First-principles data

We ran harmonic transition-state theory on RPBE//rev-vdW-DF2 on the reaction Ru(hfac)2(CO)2* + O* → Ru(hfac)(CO)2* + CF3C(O)2CHC(CF3)O* on Ru(0001) (hfac: hexafluoroacetylacetonate) (remark: only an estimate, as no saddle converged) and found that its log10 of the forward rate constant in s⁻¹ at 200 °C, per site at unit coverages is 5.7, its log10 of the forward rate constant in s⁻¹ at 300 °C, per site at unit coverages is 7.5, its log10 of the forward rate constant in s⁻¹ at 400 °C, per site at unit coverages is 8.8 and its log10 of the backward rate constant in site⁻¹ s⁻¹ at 300 °C and unit coverages is 2.5.
When cyclo[CCHCHCHCHCH]* → cyclo[CCCHCHCHCH]* + H* on Mo(110) is calculated with harmonic transition-state theory on rev-vdW-DF2 (remark: this method missed its lab check on barriers), the log10(k1/s⁻¹), forward step, T = 200 °C is 5.5, the log10(k1/s⁻¹), forward step, T = 300 °C is 6.9, the log10(k1/s⁻¹), forward step, T = 400 °C is 7.9 and the log10 of the backward rate constant in site⁻¹ s⁻¹ at 300 °C and unit coverages is 2.5.